Calculated properties

La3Tl in Pm-3m, +1% biaxial strain in the (001) plane; LDA+SOC; density of states within about 0.2 eV of the Fermi energy: 1.367 states/eV per atom
tetragonal Mg₄MnO₅ in I4/mmm, +1% isotropic strain within the (001) plane; DFT-PBEsol; density of states within about 0.2 eV of the Fermi energy: 0.048 states/eV per atom; spin polarization around the Fermi energy: 26.02 %; highest spin magnetic moment among all atomic sites: 4.267 Bohr magnetons; strain-induced change in total energy: 1.488 meV/atom; mean biaxial stress (tension positive): 2.687 GPa
orthorhombic Ba₂CaFeO₄ in Pmmm; DFT-PBEsol; density of states within about 0.2 eV of the Fermi energy: 0.274 states/eV per atom; spin polarization around the Fermi energy: -22.56 %; highest spin magnetic moment among all atomic sites: 2.912 Bohr magnetons
D022 Pd₃Ta; DFT-PBE; density of states within about 0.2 eV of the Fermi energy: 0.355 states/eV per atom; avg. Fermi velocity vF: 5.358 10⁵ m/s
elpasolite Rb₂KVF₆; DFT (LDA); density of states within about 0.2 eV of the Fermi energy: 0.754 states/eV per atom; spin polarization around the Fermi energy: 100 %; highest spin magnetic moment among all atomic sites: 1.700 Bohr magnetons
VSnSe₄, atomically thin sheet; PW91; density of states within about 0.2 eV of the Fermi energy: 0.499 states/eV per atom; spin polarization around the Fermi energy: 64.60 %; highest spin magnetic moment among all atomic sites: 1.012 Bohr magnetons
monoclinic ordered Ta₀.₅Nb₀.₅N in C2/m, under +1.5% shear between [001] and [010]; DFT (r2SCAN); density of states within about 0.2 eV of the Fermi energy: 0.300 states/eV per atom; strain-induced change in total energy: 1.210 meV/atom; τ: 2.377 GPa
trigonal SbBN₂ in P3m1; PBE+SOC; density of states within about 0.2 eV of the Fermi energy: 0.234 states/eV per atom; avg. Fermi velocity vF: 4.437 10⁵ m/s
trigonal potassium hexafluoroiridate(IV) in P3̄m1; DFT-PBEsol; density of states within about 0.2 eV of the Fermi energy: 0.807 states/eV per atom; spin polarization around the Fermi energy: -97.83 %; highest spin magnetic moment among all atomic sites: 0.475 Bohr magnetons
orthorhombic Ru₂CoPtAl₄ in Cmmm; DFT (r2SCAN); density of states within about 0.2 eV of the Fermi energy: 0.347 states/eV per atom; spin polarization around the Fermi energy: 2.05 %; highest spin magnetic moment among all atomic sites: 0.868 Bohr magnetons
orthorhombic Mg₃AsBi in Cmme, at p = 2 GPa; r2SCAN+D3(BJ); density of states within about 0.2 eV of the Fermi energy: 0.231 states/eV per atom
Ir6PbGe in P-6m2; DFT-PBEsol (remark: doubtful); density of states within about 0.2 eV of the Fermi energy: 0.649 states/eV per atom
tetragonal NbSiC₂ in P4̄m2; DFT-PBE; density of states within about 0.2 eV of the Fermi energy: 0.653 states/eV per atom; avg. Fermi velocity vF: 3.452 10⁵ m/s; Voigt–Reuss–Hill shear modulus: 47.07 GPa; E_VRH: 130.3 GPa; single-crystal elastic constant C11: 324.5 GPa; single-crystal elastic constant C12: 82.57 GPa
GaGe in P63/mmc; PBE+SOC; density of states within about 0.2 eV of the Fermi energy: 0.452 states/eV per atom; avg. Fermi velocity vF: 11.15 10⁵ m/s
orthorhombic VRuO₄ in Cmmm, +2% isotropic strain within the (001) plane; DFT-PBEsol; density of states within about 0.2 eV of the Fermi energy: 0.543 states/eV per atom; strain-induced change in total energy: 10.95 meV/atom; mean biaxial stress (tension positive): 9.137 GPa
rhombohedral TiMoCN in R3m; DFT-PBEsol; density of states within about 0.2 eV of the Fermi energy: 0.396 states/eV per atom; avg. Fermi velocity vF: 5.208 10⁵ m/s